Formula; System; Functional; Remark; Result
the gas-phase protolysis HfI4 + PH3 → Hf(PH2)I3 + HI; -; transition-state theory with Eckart tunneling on PBE0-D3(BJ)//ωB97X-D3(BJ); the same calculation in ωB97M-V missed its lab check on rates; "log10 rate constant (cm3 molecule-1 s-1, 100 °C, high-P limit) -29.9; log10 rate constant (cm3 molecule-1 s-1, 200 °C, high-P limit) -26.2; log10 rate constant (cm3 molecule-1 s-1, 300 °C, high-P limit) -23.8; log10 rate constant (cm3 molecule-1 s-1, 400 °C, high-P limit) -22.0"
reaction BBr₃(g) + SiH₂Cl₂(g) → BBr₂SiHCl₂(g) + HBr(g); -; transition-state theory with Eckart tunneling on r²SCAN-D4//ωB97X-D3(BJ); not checked against measurements; "log10 rate constant (cm3 molecule-1 s-1, 100 °C, high-P limit) -33.1; log10 rate constant (cm3 molecule-1 s-1, 200 °C, high-P limit) -29.2; log10 rate constant (cm3 molecule-1 s-1, 300 °C, high-P limit) -26.7; log10 rate constant (cm3 molecule-1 s-1, 400 °C, high-P limit) -24.9"
the gas-phase protolysis RuCp2 + CH3SH → Ru(CH3S)Cp + CpH; -; transition-state theory with Eckart tunneling on PW6B95-D3(BJ)//ωB97X-D3(BJ); "the same calculation in ωB97M-V missed its lab check on rates; part of the path wasn't followed, so the barrier may be higher"; "log10 rate constant (cm3 molecule-1 s-1, 100 °C, high-P limit) -37.9; log10 rate constant (cm3 molecule-1 s-1, 200 °C, high-P limit) -32.7; log10 rate constant (cm3 molecule-1 s-1, 300 °C, high-P limit) -29.3; log10 rate constant (cm3 molecule-1 s-1, 400 °C, high-P limit) -26.9"
the gas-phase protolysis CrO2Cl2 + CH3CH(CH3)OH → CrO2(CH3CH(CH3)O)Cl + HCl; -; transition-state theory with Eckart tunneling on PW6B95-D3(BJ)//ωB97X-D3(BJ); the same calculation in ωB97M-V missed its lab check on rates; "log10 rate constant (cm3 molecule-1 s-1, 100 °C, high-P limit) -22.8; log10 rate constant (cm3 molecule-1 s-1, 200 °C, high-P limit) -21.3; log10 rate constant (cm3 molecule-1 s-1, 300 °C, high-P limit) -20.2; log10 rate constant (cm3 molecule-1 s-1, 400 °C, high-P limit) -19.5"
gas-phase formation of Ge(OCH₃)₄ and HCl from GeCl(OCH₃)₃ and CH₃OH by protonolysis; -; transition-state theory with Eckart tunneling on r²SCAN-D4//ωB97X-D3(BJ); the same calculation in ωB97M-V missed its lab check on rates; "log10 rate constant (cm3 molecule-1 s-1, 100 °C, high-P limit) -21.1; log10 rate constant (cm3 molecule-1 s-1, 200 °C, high-P limit) -19.8; log10 rate constant (cm3 molecule-1 s-1, 300 °C, high-P limit) -18.9; log10 rate constant (cm3 molecule-1 s-1, 400 °C, high-P limit) -18.2"
reaction WBr₅(g) + SiHCl₃(g) → W(SiCl₃)Br₄(g) + HBr(g); -; transition-state theory with Eckart tunneling on PW6B95-D3(BJ)//ωB97X-D3(BJ); "not checked against measurements; strong spin-orbit coupling is left out"; "log10 rate constant (cm3 molecule-1 s-1, 100 °C, high-P limit) -31.0; log10 rate constant (cm3 molecule-1 s-1, 200 °C, high-P limit) -27.8; log10 rate constant (cm3 molecule-1 s-1, 300 °C, high-P limit) -25.6; log10 rate constant (cm3 molecule-1 s-1, 400 °C, high-P limit) -24.1"
insertion reaction TiI₄ + GeH₂ → Ti(GeH₂I)I₃ in the gas phase; -; transition-state theory with Eckart tunneling on CCSD(T)//ωB97X-D3(BJ); "the same calculation in ωB97M-V missed its lab check on rates; in ωB97M-V at 300 °C it's limited by collisions, so only an upper bound; overstated, as the saddle lies below the reactants; may be far slower at low pressure; its basis overbinds saddles with such heavy atoms, so the barrier is probably too low"; "log10 rate constant (cm3 molecule-1 s-1, 100 °C, high-P limit) -9.6; log10 rate constant (cm3 molecule-1 s-1, 200 °C, high-P limit) -9.5; log10 rate constant (cm3 molecule-1 s-1, 300 °C, high-P limit) -9.5; log10 rate constant (cm3 molecule-1 s-1, 400 °C, high-P limit) -9.4"
the gas-phase abstraction Rh(MeCp)(chd) + NH2 → Rh(cyclo[CH2CHCHCHCHCH])(MeCp) + NH3; chd: 1,3-cyclohexadiene; transition-state theory with Eckart tunneling on ωB97M-V//ωB97X-D3(BJ); "not checked against measurements; overstated, as the saddle lies below the reactants"; "log10 rate constant (cm3 molecule-1 s-1, 100 °C, high-P limit) -13.8; log10 rate constant (cm3 molecule-1 s-1, 200 °C, high-P limit) -13.7; log10 rate constant (cm3 molecule-1 s-1, 300 °C, high-P limit) -13.6; log10 rate constant (cm3 molecule-1 s-1, 400 °C, high-P limit) -13.5"
gas-phase ligand exchange Cu(dmap)2 + Al(CH3)3 → Cu(dmap)(CH3) + Al(dmap)(CH3)2; dmap: 1-dimethylamino-2-propoxide; transition-state theory with Eckart tunneling on r²SCAN-D4//ωB97X-D3(BJ); "not checked against measurements; overstated, as the saddle lies below the reactants; the pair may be trapped as a complex"; "log10 rate constant (cm3 molecule-1 s-1, 100 °C, high-P limit) -9.7; log10 rate constant (cm3 molecule-1 s-1, 200 °C, high-P limit) -10.7; log10 rate constant (cm3 molecule-1 s-1, 300 °C, high-P limit) -11.7; log10 rate constant (cm3 molecule-1 s-1, 400 °C, high-P limit) -12.3"
the gas-phase protolysis Ru(CH3)Cp(CO)2 + HCl → Ru(CH3)Cl(CO)2 + CpH; -; transition-state theory with Eckart tunneling on r²SCAN-D4//ωB97X-D3(BJ) (ωB97X-V for some structures); "the same calculation in ωB97M-V missed its lab check on rates; part of the path wasn't followed, so the barrier may be higher"; "log10 rate constant (cm3 molecule-1 s-1, 100 °C, high-P limit) -27.4; log10 rate constant (cm3 molecule-1 s-1, 200 °C, high-P limit) -24.3; log10 rate constant (cm3 molecule-1 s-1, 300 °C, high-P limit) -22.2; log10 rate constant (cm3 molecule-1 s-1, 400 °C, high-P limit) -20.7"
addition reaction WOF₄ + H₂S → W(OH)(SH)F₄ in the gas phase; -; transition-state theory with Eckart tunneling on PW6B95-D3(BJ)//ωB97X-D3(BJ); "not checked against measurements; may be far slower at low pressure"; "log10 rate constant (cm3 molecule-1 s-1, 100 °C, high-P limit) -27.8; log10 rate constant (cm3 molecule-1 s-1, 200 °C, high-P limit) -24.8; log10 rate constant (cm3 molecule-1 s-1, 300 °C, high-P limit) -22.7; log10 rate constant (cm3 molecule-1 s-1, 400 °C, high-P limit) -21.3"
gas-phase formation of Ta(OH)₂F₃ and HF from Ta(OH)F₄ and H₂O by protonolysis; -; transition-state theory with Eckart tunneling on CCSD(T)//ωB97X-D3(BJ); "the same calculation in ωB97M-V missed its lab check on rates; its basis overbinds saddles with such heavy atoms, so the barrier is probably too low"; "log10 rate constant (cm3 molecule-1 s-1, 100 °C, high-P limit) -15.4; log10 rate constant (cm3 molecule-1 s-1, 200 °C, high-P limit) -15.0; log10 rate constant (cm3 molecule-1 s-1, 300 °C, high-P limit) -14.7; log10 rate constant (cm3 molecule-1 s-1, 400 °C, high-P limit) -14.4"
the gas-phase ligand exchange PtH2(CH3)Cp + SiH4 → PtH3Cp + SiH3CH3; -; transition-state theory with Eckart tunneling on PW6B95-D3(BJ)//ωB97X-D3(BJ); "not checked against measurements; part of the path wasn't followed, so the barrier may be higher; a far lower saddle may exist"; "log10 rate constant (cm3 molecule-1 s-1, 100 °C, high-P limit) -39.4; log10 rate constant (cm3 molecule-1 s-1, 200 °C, high-P limit) -34.0; log10 rate constant (cm3 molecule-1 s-1, 300 °C, high-P limit) -30.4; log10 rate constant (cm3 molecule-1 s-1, 400 °C, high-P limit) -27.9"
the gas-phase protolysis RhCl(CO)2 + CH3CH2OH → Rh(CH3CH2O)(CO)2 + HCl; -; transition-state theory with Eckart tunneling on r²SCAN-D4//ωB97X-D3(BJ); the same calculation in ωB97M-V missed its lab check on rates; "log10 rate constant (cm3 molecule-1 s-1, 100 °C, high-P limit) -17.9; log10 rate constant (cm3 molecule-1 s-1, 200 °C, high-P limit) -17.3; log10 rate constant (cm3 molecule-1 s-1, 300 °C, high-P limit) -16.9; log10 rate constant (cm3 molecule-1 s-1, 400 °C, high-P limit) -16.7"
gas-phase formation of Rh(NH₂)₂F₄ and HF from Rh(NH₂)F₅ and NH₃ by protonolysis; -; transition-state theory with Eckart tunneling on PW6B95-D3(BJ)//ωB97X-D3(BJ); "the same calculation in ωB97M-V missed its lab check on rates; spin-contaminated; needs a change of spin, so may be far slower; another path, which needs no crossing of spins, may set the rate; overstated, as the saddle lies below the reactants"; "log10 of the second-order rate constant (cm^3 molecule^-1 s^-1) for the S = 3/2 pathway at 100 °C in the infinite-pressure limit -10.3; log10 of the second-order rate constant (cm^3 molecule^-1 s^-1) for the S = 3/2 pathway at 200 °C in the infinite-pressure limit -10.7; log10 of the second-order rate constant (cm^3 molecule^-1 s^-1) for the S = 3/2 pathway at 300 °C in the infinite-pressure limit -10.9; log10 of the second-order rate constant (cm^3 molecule^-1 s^-1) for the S = 3/2 pathway at 400 °C in the infinite-pressure limit -11.0"
gas-phase ligand exchange PtH(MeCp)(CH3)2 + BH3 → PtH2(MeCp)(CH3) + BH2CH3; -; transition-state theory with Eckart tunneling on PW6B95-D3(BJ)//ωB97X-D3(BJ); "not checked against measurements; a lower saddle may exist"; "log10 rate constant (cm3 molecule-1 s-1, 100 °C, high-P limit) -22.3; log10 rate constant (cm3 molecule-1 s-1, 200 °C, high-P limit) -20.4; log10 rate constant (cm3 molecule-1 s-1, 300 °C, high-P limit) -19.2; log10 rate constant (cm3 molecule-1 s-1, 400 °C, high-P limit) -18.3"